DFT results

monoclinic zirconia [P21/c, no. 14], defect pair of a Ca substitutional on Zr and a N substitutional on O, charge +2, spin 1/2, on the O site with 3 Zr at a mean 2.09 Å, about C1 symmetry, nucleus: Zr with 7 O at 2.04 to 2.49 Å, 3.41 Å from the atom with the most spin; r2SCAN on HSE06 geometries; CQ(⁹¹Zr) -43.9 MHz; net unpaired spin inside the atomic Voronoi polyhedron 0.009 electrons